With r²SCAN, we obtain for cubic Ca₂Fe₂O₇ (Fd3̄m, #227) a ρ of 4.23 g/cm3, a decomposition energy (negative if stable) of 89 meV per atom, an atomisation energy per atom of 5.02 eV atom⁻¹ and a Fermi-level density of states of 0.10 per eV per atom.

Calculations on tetragonal K₅Ag₄TbAu₄F₃₂ (P4, #75) with r²SCAN yield a ρ of 4.78 g/cm3 and a decomposition energy (negative if stable) of 29 meV per atom.

With r²SCAN, we obtain for tetragonal InIrO (P4̄m2, #115) a ρ of 13.14 g/cm3, a decomposition energy (negative if stable) of 264 meV per atom, an atomisation energy per atom of 4.93 eV atom⁻¹ and a Fermi-level density of states of 0.33 per eV per atom.

Calculations on InSbTe (P-3m1) with r2SCAN+rVV10 yield a ρ of 5.70 g/cm3, a decomposition energy (negative if stable) of 35 meV per atom, an atomisation energy per atom of 2.91 eV atom⁻¹ and a Fermi-level density of states of 0.02 per eV per atom.

With r2SCAN+rVV10, we obtain for NbP2Se7 (C2/m) a ρ of 4.66 g/cm3, a decomposition energy (negative if stable) of -5 meV per atom and an atomisation energy per atom of 3.64 eV atom⁻¹.

With r²SCAN, we obtain for tetragonal W₄Ge₃ (P4/nmm, #129) a ρ of 14.81 g/cm3, a decomposition energy (negative if stable) of 107 meV per atom, an atomisation energy per atom of 6.11 eV atom⁻¹ and a Fermi-level density of states of 0.31 per eV per atom.

With r2SCAN+rVV10, we obtain for monoclinic CsRbCu₄F₁₂ (P2₁, #4) a ρ of 4.59 g/cm3, a decomposition energy (negative if stable) of -2 meV per atom and an atomisation energy per atom of 3.76 eV atom⁻¹.

With r²SCAN, we obtain for tetragonal MnCuBi (P4/nmm, #129) a ρ of 9.27 g/cm3, a decomposition energy (negative if stable) of 161 meV per atom, an atomisation energy per atom of 3.03 eV atom⁻¹ and a Fermi-level density of states of 0.31 per eV per atom.

Calculations on orthorhombic GeN (Cmc2₁, #36) with r²SCAN yield a ρ of 4.84 g/cm3 and an atomisation energy per atom of 4.38 eV atom⁻¹.

Calculations on trigonal IrZn₄C₃ (P3̄, #147) with r²SCAN yield a ρ of 8.25 g/cm3, a decomposition energy (negative if stable) of 79 meV per atom, an atomisation energy per atom of 4.56 eV atom⁻¹ and a Fermi-level density of states of 0.23 per eV per atom.

Calculations on Mn3MoN4 (I-43m) with r²SCAN yield a ρ of 6.93 g/cm3, a decomposition energy (negative if stable) of 99 meV per atom, an atomisation energy per atom of 4.83 eV atom⁻¹ and a Fermi-level density of states of 0.27 per eV per atom.

With r²SCAN, we obtain for rhombohedral MgCoAlGeO₆ (R3̄, #148) a ρ of 5.17 g/cm3, a decomposition energy (negative if stable) of 77 meV per atom and an atomisation energy per atom of 5.35 eV atom⁻¹.

Calculations on rhombohedral MnFe₂O₄ (Mn ferrite) (R3̄, #148) with r2SCAN+U yield a ρ of 3.86 g/cm3 and a decomposition energy (negative if stable) of 83 meV per atom. Experimentally, MnFe2O4 (spinel, Fd-3m) has a density of 5 g/cm³ (293 K).

With PBEsol, we obtain for orthorhombic CoRhAs (Pnma, #62) a ρ of 10.22 g/cm3, a decomposition energy (negative if stable) of 138 meV per atom and a Fermi-level density of states of 0.71 per eV per atom.

With r²SCAN, we obtain for triclinic CoPd₂ZrO₆ (P1̄, #2) a ρ of 6.73 g/cm3, a decomposition energy (negative if stable) of 101 meV per atom and an atomisation energy per atom of 5.16 eV atom⁻¹.

With r2SCAN+U, we obtain for orthorhombic LaCoO₃ (lanthanum cobalt oxide) (Pnma, #62) a ρ of 7.09 g/cm3 and a decomposition energy (negative if stable) of -28 meV per atom. In experiments on LaCoO3 (R-3c), the density is 7280 kg/m³ (298 K, theoretical density from lattice constants).

Calculations on tetragonal Zn₅CN₂ (I4̄m2, #119) with r2SCAN+rVV10 yield a ρ of 5.57 g/cm3, a decomposition energy (negative if stable) of 38 meV per atom, an atomisation energy per atom of 3.26 eV atom⁻¹ and a Fermi-level density of states of 0.12 per eV per atom.

With r²SCAN, we obtain for Ba2O(O2) (I41/amd) a ρ of 5.77 g/cm3, a decomposition energy (negative if stable) of 11 meV per atom and an atomisation energy per atom of 4.86 eV atom⁻¹.

Calculations on orthorhombic Sr₃Bi₂O (Cmcm, #63) with r2SCAN+rVV10 yield a ρ of 6.31 g/cm3, a decomposition energy (negative if stable) of 40 meV per atom, an atomisation energy per atom of 3.95 eV atom⁻¹ and a Fermi-level density of states of 0.15 per eV per atom.

Calculations on monoclinic Li₂MoTe₃ (Cm, #8) with r²SCAN yield a ρ of 5.68 g/cm3, a decomposition energy (negative if stable) of 179 meV per atom, an atomisation energy per atom of 3.17 eV atom⁻¹ and a Fermi-level density of states of 0.22 per eV per atom.

With r2SCAN+rVV10, we obtain for monoclinic Hf₆AlP₂ (C2/c, #15) a ρ of 11.73 g/cm3, a decomposition energy (negative if stable) of -30 meV per atom, an atomisation energy per atom of 6.57 eV atom⁻¹ and a Fermi-level density of states of 0.24 per eV per atom.

With r2SCAN+rVV10, we obtain for monoclinic Sn₂O₃ (ditin trioxide) (P2₁/c, #14) a ρ of 6.37 g/cm3 and an atomisation energy per atom of 4.84 eV atom⁻¹.

With optB86b-vdW, we obtain for rhombohedral Zn₂ScGaS₅ (R3m, #160) a ρ of 3.66 g/cm3 and a decomposition energy (negative if stable) of 85 meV per atom.

Calculations on tetragonal Zr₂PtSb₃ (P4̄m2, #115) with r2SCAN+rVV10 yield a ρ of 9.25 g/cm3, an atomisation energy per atom of 5.14 eV atom⁻¹ and a Fermi-level density of states of 0.479 per eV per atom.